When a polar o-phase (Pca21) ZrO2 (001) film with 6 layers of metal ions and vacuum on both sides (polar axis c, with 2 × (O added as a peroxide) on each face per 27 Å² cell, faces named by its polarization as cut) is calculated with HSE06 on r2SCAN+rVV10 geometries (remark: not checked against measurements; the film left that phase as it relaxed, and what it became depends on the search; the k-mesh can miss a band edge), the ionisation energy of the positively polarised face is 8.55 eV, the ionization energy of the negative polar surface is 8.55 eV, the electron affinity of the positive polar surface is 4.09 eV, the E_ea (negatively polarised face) is 4.10 eV and the computed band-gap energy (counting any surface states) is 4.45 eV. When a polar o-phase (Pca21) Hf0.5Zr0.5O2 (111) film with 5 layers of metal ions and vacuum on both sides (polar axis: c, ordering: alternate Hf/Zr planes, positive-face adsorbate: Cl⁻, negative-face adsorbate: H⁺, coverage: 1 of each per 45 Å² cell) is calculated with one-shot HSE06 on r2SCAN+rVV10 orbitals and geometries (remark: this method missed its lab check; sensitive to the arrangement of H; the k-mesh can miss a band edge), the ionization energy from the bulk VBM at the positive polar surface is 8.62 eV and the bulk-based ionization potential (IP) of the negative polar face is 7.18 eV. When an M-phase (P21/c) HfO2 (110) film with 8 layers of metal ions and vacuum on both sides (surface loading of 3 HF for every 38 Å² of each face) is calculated with one-shot HSE06 on r2SCAN+rVV10 orbitals and geometries (remark: this method missed its lab check; sensitive to the arrangement of H; the k-mesh can miss a band edge), the ionisation potential from the bulk valence band maximum averaged over the two faces is 8.75 eV.